| crystal | symmetry | system | theory | remark | result |
|---|---|---|---|---|---|
| Ta5Mo4Fe | P4/mmm | neutral Ta vacancy (site 1 of 3), 40-atom cell | SOGGA11 | - | DOS near EF (about ±0.4 eV) 0.776 states/eV per atom; DOS spin polarization near EF 6.15 %; maximum local spin moment 0.737 Bohr magnetons |
| rhombohedral AgMnSe2 | No. 160 | - | DFT (r2SCAN) | not the ground state | DOS near EF (about ±0.4 eV) 0.357 states/eV per atom; DOS spin polarization near EF 97.12 %; maximum local spin moment 4.089 Bohr magnetons |
| tetragonal SrMg2Rh2 | No. 127 | - | DFT (r2SCAN) | - | DOS near EF (about ±0.4 eV) 0.449 states/eV per atom |
| Hf3In4 | P4/mbm | Sc substituting for Hf (10-fold site), 1 in 12 | hybrid DFT (HSE06) | - | DOS near EF (about ±0.4 eV) 0.498 states/eV per atom |
| Co2ZrSi2 | I4/mmm | - | AM05 | - | DOS near EF (about ±0.4 eV) 0.591 states/eV per atom |
| monoclinic ordered Hf0.5Ti0.5V4Si3 | No. 5 | neutral Hf on the vanadium site (Hf_V), supercell of 32 atoms | GAM | - | DOS near EF (about ±0.4 eV) 0.810 states/eV per atom |
| hexagonal Ti2ZnN | No. 194 | Mg at the Ti position (Mg_Ti), site fraction 1/16 | SOGGA11 | - | DOS near EF (about ±0.4 eV) 0.558 states/eV per atom |
| hexagonal MoP | - | Ru at the Mo position (Ru_Mo), site fraction 1/27 | r2SCAN-L | - | DOS near EF (about ±0.4 eV) 0.411 states/eV per atom |
| hexagonal Sc3PtGa5 | No. 189 | neutral Sc-site vacancy (V_Sc), supercell of 27 atoms | hybrid DFT (HSE06) | - | DOS near EF (about ±0.4 eV) 0.260 states/eV per atom |
| monoclinic Hf2TiGe2 | No. 12 | - | DFT (r2SCAN) | - | DOS near EF (about ±0.4 eV) 0.610 states/eV per atom |
| monoclinic ordered Sc2AsSe0.5S0.5 | No. 10 | neutral Sc-site vacancy (V_Sc) (next to 3 As, 2 S and 1 Se), supercell of 32 atoms | BEEF-vdW | - | DOS near EF (about ±0.4 eV) 0.337 states/eV per atom |
| tetragonal YSc4Pd5 | No. 123 | Cu at the Pd position (Cu_Pd) (site 2 of 3), site fraction 1/20 | DFT (r2SCAN) | - | DOS near EF (about ±0.4 eV) 0.613 states/eV per atom |
| tetragonal Nb2Al | No. 140 | neutral Nb-site vacancy (V_Nb), supercell of 24 atoms | hybrid DFT (HSE06) | - | DOS near EF (about ±0.4 eV) 0.536 states/eV per atom |
| L12 TiPd3 | - | As at the Pd position (As_Pd), site fraction 1/24 | r2SCAN+rVV10 | - | DOS near EF (about ±0.4 eV) 0.846 states/eV per atom |
| monoclinic ZrTaIr2Si2 | No. 11 | - | DFT (LDA) | - | DOS near EF (about ±0.4 eV) 0.482 states/eV per atom |
| Ti8Al15Ge | C2 | - | hybrid DFT (HSE06) | - | DOS near EF (about ±0.4 eV) 0.348 states/eV per atom |
| YAu5 | F-43m | neutral Y vacancy, 24-atom cell | r2SCAN+SOC | - | DOS near EF (about ±0.4 eV) 0.408 states/eV per atom |
| Sc2ZrPd3 | P4/mmm | - | r2SCAN+D3(BJ) | - | DOS near EF (about ±0.4 eV) 0.815 states/eV per atom |
| monoclinic Au4Cu2LiZn2 | No. 12 | - | DFT (PBEsol) | - | DOS near EF (about ±0.4 eV) 0.264 states/eV per atom; maximum phonon frequency at Γ (simulation cell) 417.2 cm-1; E_mix (ref. Au4Cu2Zn3 and Au4Cu2Li3, both C2/m) -9.761 meV/atom |
| orthorhombic Pd14CuBi | No. 38 | neutral Pd-site vacancy (V_Pd) (site 3 of 7), supercell of 32 atoms | r2SCAN+SOC | - | DOS near EF (about ±0.4 eV) 1.248 states/eV per atom |
| tetragonal TiRhPtAu | No. 119 | - | r2SCAN+SOC | - | DOS near EF (about ±0.4 eV) 0.565 states/eV per atom |
| cubic La6In2N | No. 225 | O at the N position (O_N), site fraction 1/4 | SCAN+rVV10 | - | DOS near EF (about ±0.4 eV) 0.918 states/eV per atom |
| triclinic TiCuAl2 | No. 1 | neutral Cu on the Al site (Cu_Al) (next to 9 Al and 3 Cu), supercell of 36 atoms | rev-vdW-DF2 | - | DOS near EF (about ±0.4 eV) 0.669 states/eV per atom |
| hexagonal Zr2PtPdAl2 | No. 187 | - | hybrid DFT (HSE06) | - | DOS near EF (about ±0.4 eV) 0.501 states/eV per atom |